Simulation summary

Ga4Al3InP8 (Pm) / DFT (r2SCAN) (remark: doubtful: it includes the strain energy of another functional's geometry) / E_mix (ref. GaAlP2 and GaInP2, both Pm) 3.164 meV per atom